amorphous InGaZnO4 of low density (5.24 g/cm³), O atom (neighbours Ga at 1.87 Å (which has 4 O), Ga at 1.88 Å (3 O), In at 2.12 Å (5 O); 3.14 Å from the defect) at an O vacancy holding one H (charge 0; as H on metal; the missing O was bonded to 1 Ga and 2 Zn; nearest metals Ga at 1.8 Å, Zn at 1.9 Å, Zn at 2.1 Å, Zn at 2.8 Å and Zn at 3.8 Å)
functional: LAK on r²SCAN geometries
remark: a learned potential made the glass; it may ionize in a larger cell; this form is never the stable one in HSE06
net s spin on the atom (in its PAW sphere): 0.005 electrons
net p spin on the atom (in its PAW sphere): 0.025 electrons